PBEsol predicts that Y3LiS3Te2 (P-62m) has an orientationally averaged effective hole mass (harmonic average) of 0.598 mₑ, an elastic constant C11 of 48.49 GPa, an elastic constant C12 of 40.84 GPa, an elastic constant C13 of 18.68 GPa, an elastic constant C33 of 46.41 GPa and an elastic constant C44 of -2.36 GPa.
PBEsol predicts that Al2In2P2SbAs (Pm) has a volume of 26 Å³/atom.
PBE predicts that Al2ScN3 (Cc) has an average distance between Al and its 4 nearest neighbours of 1.916 Å.
PBE gives the ZrGeSi(110) surface (F222) (slab thickness = 6.6 Å) (remark: doubtful: it includes the strain energy of another functional's geometry) an E_surf of 1.8 J m-2.
r2SCAN gives VFeB2 (Amm2) a total magnetic moment per atom of 0.5 Bohr magnetons per atom.
Stillinger-Weber (force field) gives Cd3SeS2 (Imm2) a volume of 26 Å³/atom.
PBEsol predicts that Sn4GeCSi10 (Pm) (remark: doubtful: it includes the strain energy of another functional's geometry) has an energy relative to the composition-weighted average of Sn2GeSi5 and Sn2CSi5 in their R3m forms of 2.534 meV atom⁻¹.
LDA predicts that B19 WIr (Pmma) has a near-Fermi-level density of states (DOS, window half-width ≈ 0.2 eV) of 0.626 states/eV per atom and an average vF of 5.480 10⁵ m/s.
HSE06@PBE predicts that the (010) surface of K4NaCl5 (Immm) (6.2 Å film) has a calculated minimum direct energy gap of 6.135 eV.
r2SCAN+rVV10 predicts that Si on the B site (site 1 of 2) in BN (P-6m2) (1 of 18 replaced) has a lattice parameter a of 2.519 Å, a c of 6.787 Å, an average nearest-neighbor distance at the 3-coordinate dopant site of 1.689 Å and an atomic volume change ΔΩ/Ω0 of 6.551 %.
PET-MAD-S 1.6 (machine-learned potential) gives Sc3InYN5 (Cm) a formation energy from the elements of -1.7 eV/atom.
PBE gives CsRbCaZnBr6 (F-43m) an electron band mass of 0.32 mₑ.
PBE gives 211 MAX phase AlNb2C a near-Fermi-level density of states (DOS, window half-width ≈ 0.2 eV) of 0.406 states/eV per atom.
PBEsol gives neutral antisite Ag on the Mo sublattice (14-fold site) in AgMo3 (P2/m) (in the molybdenum-rich limit, using a cell of 24 atoms) an E_form of -0.6 eV.
PBE gives the CaF2-type NiSi2(111) surface (slab thickness = 6.2 Å) (remark: doubtful: it includes the strain energy of another functional's geometry) an E_surf of 1.1 J m-2.
r2SCAN gives Au3W5 (Im-3m) a calculated bandgap of 0.0 eV.
When bulk HfO2 (phase not stated) is measured, the band gap is 5.5 eV (approximate). HSE06@PBE predicts that the HfO2(100) surface (P42/nmc) (slab thickness = 5.3 Å) has a calculated bandgap of 4.2 eV.
PBE gives the PbSiGe2(11-20) surface (R3m) (slab thickness = 4.2 Å) a valence band maximum below the vacuum level of 4.7 eV.
PBE gives neutral antisite Al on the Sb sublattice in InAl3Sb4 (P-43m) (32-atom simulation cell) (remark: doubtful) a net spin magnetization integrated over the cell of 0.167 μB and a largest atomic spin magnetic moment of 0.007 μB.
r2SCAN predicts that the neutral Se vacancy (site 3 of 3) in Zn2Cd2SSe3 (Pm) (32-atom simulation cell) has a mean outward relaxation of the nearest neighbours around the defect of -0.068 Å and a maximum host-atom displacement Δr_max of 0.967 Å.
HSE06@PBE predicts that the SnSi3(001) surface (Cmcm) (film thickness: 6.0 Å, termination: H) has a calculated bandgap of 2.1 eV.
r2SCAN gives the (110) surface of PtGa4 (Ccce) (10.1 Å film) a calculated bandgap of 0.0 eV.
PBE gives the PdCo(10-10) surface (R-3m) (slab thickness = 3.9 Å) an E_surf of 1.7 J m-2.
PBE0@PBE gives an ultrathin sheet of MoSSe (P63mc) (3-layer) a calculated minimum direct energy gap of 1.754 eV.
r2SCAN predicts that HfZrGe2O8 (I-4m2) (remark: doubtful: it includes the strain energy of another functional's geometry) has a formation energy from the elements of -2.8 eV/atom.
PBE predicts that the PbSc2(10-10) surface (P63/mmc) (slab thickness = 4.4 Å) has a near-Fermi-level density of states (DOS, window half-width ≈ 0.2 eV) of 1.533 states/eV per atom.
Measurements on TiN (Fm-3m) find a work function of 4.6 eV. PBEsol predicts that the rock-salt TiN(110) surface (Fm-3m) (slab thickness = 10.4 Å) has a work function φ of 3.2 eV.
PBE+SOC gives the rock-salt YS(001) surface (Fm-3m) (slab thickness = 11.1 Å) a near-Fermi-level density of states (DOS, window half-width ≈ 0.2 eV) of 0.519 states/eV per atom.
PBE predicts that the beta-Lu2Si2O7(110) surface (slab thickness = 10.6 Å) has an E_surf of 1.0 J m-2.
r2SCAN+rVV10 predicts that the neutral F self-interstitial in Al2KRbF8 (Cmmm) (24-atom simulation cell) has a net spin magnetization integrated over the cell of 1 μB and a largest atomic spin magnetic moment of 0.586 μB.
PBE predicts that the neutral Li vacancy in LiNa2F3 (P-3m1) (24-atom simulation cell) has a mean outward relaxation of the nearest neighbours around the defect of 0.150 Å and a maximum host-atom displacement Δr_max of 0.160 Å.
PET-OMat-S (machine-learned potential) predicts that the neutral Mo vacancy (next to 8 Mo) in WMo7 (Im-3m) (in the molybdenum-rich limit, using a cell of 32 atoms) has an E_form of 3.0 eV.